First-principles data

reactant complex of the gas-phase ligand exchange Ru(C2H5)Cp(CO)2 + AlCl3 → RuCpCl(CO)2 + Al(C2H5)Cl2, singlet state by r2SCAN-D4//ωB97X-D3(BJ) (remark: not checked against measurements) => enthalpy at 298 K relative to the separated reactants -68.9 kJ/mol
the reaction CHCHCHO* → CHCHCO* + H* on Cu(111) by rev-vdW-DF2 => C-H distance in the transition state (breaking bond) 1.69 Å, magnitude of the transition state's imaginary frequency (rigid slab) 642 cm-1, net Bader charge on the adsorbate in the transition state -0.68 e, zero-point correction to the forward barrier -0.19 eV